DFT results

According to r2SCAN, barium tantalum oxide (Ba₄Ta₂O₉) in No. 164 has a formation energy from the elements of -3.2 eV per atom. At the r2SCAN level, Yb2Al3Sn3 in Cmmm shows a formation energy from the elements of -0.4 eV per atom. According to r2SCAN, manganese germanide (Mn₁₆Ge₉) in No. 139 has a formation energy from the elements of -0.1 eV per atom. At the PBE level, barium hafnium sulfide (BaHfS₃) in No. 62 shows a formation energy from the elements of -1.9 eV per atom. According to r2SCAN, palladium rhodium telluride (Pd₂RhTe₂) in No. 63 (no spin) has a formation energy from the elements of -0.3 eV per atom. According to r2SCAN+rVV10, rubidium potassium telluride (RbKTe) in No. 194 has a formation energy from the elements of -1.2 eV per atom. At the r2SCAN+rVV10 level, TlAl₂PS₆ in No. 140 shows a formation energy from the elements of -0.8 eV per atom. According to r2SCAN, sodium lutetium double tungstate (NaLuW₂O₈) in No. 119 has a formation energy from the elements of -2.7 eV per atom. According to r2SCAN, Eu₂(CO₃)F₂ in No. 42 has a formation energy from the elements of -3.0 eV per atom. According to r2SCAN+rVV10, cesium rubidium indium chloride (Cs₂RbInCl₆) in No. 148 has a formation energy from the elements of -2.0 eV per atom. According to r2SCAN+rVV10, strontium manganese antimonide (SrMnSb₂) in No. 44 has a formation energy from the elements of -0.8 eV per atom. According to r2SCAN, CrWF6 in R-3 has a formation energy from the elements of -2.7 eV per atom. According to r2SCAN, NdNbO4 in C2/c has a formation energy from the elements of -3.4 eV per atom. At the r2SCAN level, intermetallic Au₄Sn₅ in No. 194 shows a formation energy from the elements of -0.1 eV per atom. At the PBE level, uranium iron phosphide (UFe₂P₂) in No. 139 shows a formation energy from the elements of -0.8 eV per atom. At the r2SCAN level, intermetallic CaTi₃Bi₄ in No. 69 shows a formation energy from the elements of -0.5 eV per atom.